PBE run on TiSiGe(100) [Fdd2, No. 43], 6.1 Å film finished: work function = 4.00 eV
LDA run on CoNiSi4 [Pmmn], (100) surface, 3.8 Å film finished: work function = 4.79 eV